Calculated properties

| Formula | Symmetry | Case | Method | Remark | Result |
|---|---|---|---|---|---|
| hexagonal MoSeTe | P63mc | sheet, 2L | PBE+D3(BJ) | - | cleavage energy 0.65 J m-2 |
| SnSeO4 | Pnma | Fe substituting for Sn, 1 in 4 | GGA-PBEsol | - | a 8.728 Å; length of lattice vector b 5.936 Å; unit-cell edge length c 7.198 Å; average of the 4 shortest interatomic distances from the doping site 1.940 Å; relative change in volume per atom 0.257 % |
| MnP-type platinum silicide | - | Sb_Si center, Sb doping level: 12.5% | GGA-PBE | - | a 5.838 Å; length of lattice vector b 3.667 Å; unit-cell edge length c 6.042 Å; average of the 8 shortest interatomic distances from the doping site 2.799 Å; relative change in volume per atom 5.205 % |
| orthorhombic PZT 50/50 | Pmm2 | N_O center (next to 2 Ti), 1 in every 24 substituted | HSEsol | - | calculated width of the largest electronic gap close to E_F 1.645 eV; calculated HOMO-LUMO gap 1.374 eV; net spin magnetic moment per cell 1 Bohr magnetons; largest on-site spin moment 0.606 Bohr magnetons |
| Ca2I3Br | C2/m | - | r²SCAN | - | enthalpy of formation -2.09 eV/atom |
| cubic PdFe3(110) surface | Fm-3m | film thickness 8.3 Å | GGA-PBEsol | - | surface energy per unit area 2.16 J m-2 |
| Mg6S3Te2Se | P31m | (10-10) surface, 6.4 Å film | LDA | doubtful: it includes the strain energy of another functional's geometry | surface energy per unit area 0.52 J m-2 |
| hexagonal HfZrN2(11-20) surface | P-6m2 | film thickness 9.4 Å | GGA-PBEsol | - | average DOS within approximately ±0.2 eV of the Fermi level 0.512 states/eV per atom |